{"compound": "Bi3 Sr1", "space_group": "Pm-3m", "method": "r2SCAN+rVV10", "Bi 6s orbital occupancy per atom": 1.9, "band center ε_6s − EF of occupied Bi states [eV]": -10.81, "Bi 6p orbital occupancy per atom": 3.5, "band center ε_6p − EF of occupied Bi states [eV]": -2.50}
{"compound": "S1 Te2 Y6", "space_group": "C2/m", "method": "r2SCAN+rVV10", "S 3p orbital occupancy per atom": 4.5, "band center ε_3p − EF of occupied S states [eV]": -5.43}
{"compound": "Ga2 Pt3 Sn1", "space_group": "P21/m", "method": "DFT-r2SCAN", "Pt 5d orbital occupancy per atom": 9.0, "band center ε_5d − EF of occupied Pt states [eV]": -3.74, "Ga 4s orbital occupancy per atom": 1.2, "band center ε_4s − EF of occupied Ga states [eV]": -7.00, "Ga 4p orbital occupancy per atom": 2.1, "band center ε_4p − EF of occupied Ga states [eV]": -4.30}
{"compound": "YMg3Pd", "space_group": "P21/m", "method": "DFT-r2SCAN", "Y 4d orbital occupancy per atom": 2.4, "band center ε_4d − EF of occupied Y states [eV]": -1.89, "Pd 4d orbital occupancy per atom": 9.5, "band center ε_4d − EF of occupied Pd states [eV]": -3.49}
{"compound": "Na2 Se4 Ta1 V1", "space_group": "P-6m2", "method": "DFT-r2SCAN", "Ta 5d orbital occupancy per atom": 4.0, "band center ε_5d − EF of occupied Ta states [eV]": -2.83, "V 3d orbital occupancy per atom": 3.7, "band center ε_3d − EF of occupied V states [eV]": -2.19, "Se 4p orbital occupancy per atom": 4.7, "band center ε_4p − EF of occupied Se states [eV]": -3.84}
{"compound": "As1 Ge2 Ni6", "space_group": "P-62m", "method": "DFT-r2SCAN", "Ni 3d orbital occupancy per atom": 8.9, "band center ε_3d − EF of occupied Ni states [eV]": -2.37, "Ge 4s orbital occupancy per atom": 1.5, "band center ε_4s − EF of occupied Ge states [eV]": -10.11, "Ge 4p orbital occupancy per atom": 3.1, "band center ε_4p − EF of occupied Ge states [eV]": -4.69}
{"compound": "Ba4 Cl1 O18 Os6", "space_group": "I23", "method": "DFT-r2SCAN", "Cl 3p orbital occupancy per atom": 5.7, "band center ε_3p − EF of occupied Cl states [eV]": -3.18}
{"compound": "Br6 In1 La1 Rb2", "space_group": "P21/c", "method": "r2SCAN+rVV10", "Rb 4p orbital occupancy per atom": 6.0, "centroid of the occupied Rb 4p PDOS (E_VBM = 0) [eV]": -10.19, "La 5d orbital occupancy per atom": 1.6, "La 4f orbital occupancy per atom": 0.2, "centroid of the occupied La 4f PDOS (E_VBM = 0) [eV]": -1.84, "In 5s orbital occupancy per atom": 1.9}
{"compound": "C12H10Co2O11S2", "space_group": "C2/c", "method": "r2SCAN+rVV10", "O 2p orbital occupancy per atom": 4.8, "centroid of the occupied O 2p PDOS (E_VBM = 0) [eV]": -5.01, "S 3p orbital occupancy per atom": 3.7, "centroid of the occupied S 3p PDOS (E_VBM = 0) [eV]": -4.09}
{"compound": "Rb3Tl3CaBr8", "space_group": "R-3m", "method": "r2SCAN+rVV10", "Rb 4p orbital occupancy per atom": 6.0, "centroid of the occupied Rb 4p PDOS (E_VBM = 0) [eV]": -9.50, "Tl 6s orbital occupancy per atom": 2.0, "centroid of the occupied Tl 6s PDOS (E_VBM = 0) [eV]": -3.25, "Tl 6p orbital occupancy per atom": 0.8, "Br 4p orbital occupancy per atom": 5.6}
{"compound": "Am1 O3 Ra1", "space_group": "R-3c", "method": "DFT-r2SCAN", "Am 6d orbital occupancy per atom": 1.5, "centroid of the occupied Am 6d PDOS (E_VBM = 0) [eV]": -3.82, "Am 5f orbital occupancy per atom": 6.0, "centroid of the occupied Am 5f PDOS (E_VBM = 0) [eV]": -1.25, "O 2p orbital occupancy per atom": 4.9, "centroid of the occupied O 2p PDOS (E_VBM = 0) [eV]": -2.98}
{"compound": "C12H14CoN4O4S2", "space_group": "P-1", "method": "r2SCAN+rVV10", "Co 3d orbital occupancy per atom": 7.2, "centroid of the occupied Co 3d PDOS (E_VBM = 0) [eV]": -1.99, "C 2p orbital occupancy per atom": 2.5, "centroid of the occupied C 2p PDOS (E_VBM = 0) [eV]": -5.69, "O 2p orbital occupancy per atom": 4.8, "centroid of the occupied O 2p PDOS (E_VBM = 0) [eV]": -5.07}
{"compound": "Au3 In4 Mg1 Sr2", "space_group": "P-4m2", "method": "DFT-r2SCAN", "Au 5d orbital occupancy per atom": 9.7, "band center ε_5d − EF of occupied Au states [eV]": -4.76, "In 5s orbital occupancy per atom": 1.4, "band center ε_5s − EF of occupied In states [eV]": -5.56, "In 5p orbital occupancy per atom": 2.6, "band center ε_5p − EF of occupied In states [eV]": -2.46}
{"compound": "C1 Ge1 V3", "space_group": "Cmcm", "method": "DFT-r2SCAN", "V 3d orbital occupancy per atom": 3.9, "band center ε_3d − EF of occupied V states [eV]": -2.39, "Ge 4s orbital occupancy per atom": 1.4, "band center ε_4s − EF of occupied Ge states [eV]": -9.81, "Ge 4p orbital occupancy per atom": 3.1, "band center ε_4p − EF of occupied Ge states [eV]": -3.87}
{"compound": "FrCm(SO4)2", "space_group": "P-3", "method": "DFT-r2SCAN", "O 2p orbital occupancy per atom": 4.9, "centroid of the occupied O 2p PDOS (E_VBM = 0) [eV]": -3.07}
{"compound": "Ba2 Co1 O6 Te1", "space_group": "Fm-3m", "method": "r2SCAN+U", "Ba 5p orbital occupancy per atom": 5.9, "centroid of the occupied Ba 5p PDOS (E_VBM = 0) [eV]": -10.45, "Co 3d orbital occupancy per atom": 7.2, "centroid of the occupied Co 3d PDOS (E_VBM = 0) [eV]": -2.75, "Te 5s orbital occupancy per atom": 0.7, "centroid of the occupied Te 5s PDOS (E_VBM = 0) [eV]": -9.55}
{"compound": "At2 Cd1", "space_group": "R-3m", "method": "r2SCAN+rVV10", "Cd 4d orbital occupancy per atom": 10, "centroid of the occupied Cd 4d PDOS (E_VBM = 0) [eV]": -8.09, "At 6p orbital occupancy per atom": 5.5, "centroid of the occupied At 6p PDOS (E_VBM = 0) [eV]": -1.57}
{"compound": "Ac1 Cl18 K1 Nb6", "space_group": "R3", "method": "r2SCAN+rVV10", "K 3p orbital occupancy per atom": 6.0, "centroid of the occupied K 3p PDOS (E_VBM = 0) [eV]": -14.22, "Ac 6d orbital occupancy per atom": 1.5, "Ac 5f orbital occupancy per atom": 0.4, "centroid of the occupied Ac 5f PDOS (E_VBM = 0) [eV]": -3.59, "Nb 4d orbital occupancy per atom": 3.8}
{"compound": "Ba2PuO5(OH)", "space_group": "P1", "method": "r2SCAN+U", "O 2p orbital occupancy per atom": 4.7, "centroid of the occupied O 2p PDOS (E_VBM = 0) [eV]": -2.12, "H 1s orbital occupancy per atom": 0.3, "centroid of the occupied H 1s PDOS (E_VBM = 0) [eV]": -5.81}
{"compound": "RbGaS2", "space_group": "C2/c", "method": "r2SCAN+rVV10", "Rb 4p orbital occupancy per atom": 6.0, "centroid of the occupied Rb 4p PDOS (E_VBM = 0) [eV]": -9.97, "Ga 4s orbital occupancy per atom": 0.9, "centroid of the occupied Ga 4s PDOS (E_VBM = 0) [eV]": -7.05, "Ga 4p orbital occupancy per atom": 1.7, "S 3p orbital occupancy per atom": 4.8}
{"compound": "C18H19NO", "space_group": "P-1", "method": "r2SCAN+rVV10", "C 2p orbital occupancy per atom": 2.9, "centroid of the occupied C 2p PDOS (E_VBM = 0) [eV]": -4.59, "H 1s orbital occupancy per atom": 0.7, "centroid of the occupied H 1s PDOS (E_VBM = 0) [eV]": -5.19, "O 2p orbital occupancy per atom": 4.5, "centroid of the occupied O 2p PDOS (E_VBM = 0) [eV]": -4.58}
{"compound": "Ge1 In4 Po1 Sb2", "space_group": "I-42m", "method": "r2SCAN+rVV10", "In 5s orbital occupancy per atom": 1.1, "band center ε_5s − EF of occupied In states [eV]": -5.75, "In 5p orbital occupancy per atom": 1.8, "Ge 4s orbital occupancy per atom": 1.3, "band center ε_4s − EF of occupied Ge states [eV]": -8.44, "Ge 4p orbital occupancy per atom": 3.0}
{"compound": "Au1 Br1 I2 Rb1", "space_group": "C2/m", "method": "r2SCAN+rVV10", "Rb 4p orbital occupancy per atom": 6.0, "centroid of the occupied Rb 4p PDOS (E_VBM = 0) [eV]": -10.46, "Au 5d orbital occupancy per atom": 9.5, "centroid of the occupied Au 5d PDOS (E_VBM = 0) [eV]": -3.58, "I 5p orbital occupancy per atom": 5.3, "centroid of the occupied I 5p PDOS (E_VBM = 0) [eV]": -1.92}
{"compound": "Pt1 Te6 Ti2", "space_group": "P-31m", "method": "r2SCAN+rVV10", "Pt 5d orbital occupancy per atom": 8.9, "band center ε_5d − EF of occupied Pt states [eV]": -4.42, "Ti 3d orbital occupancy per atom": 2.8, "band center ε_3d − EF of occupied Ti states [eV]": -2.65, "Te 5s orbital occupancy per atom": 1.9, "band center ε_5s − EF of occupied Te states [eV]": -11.65}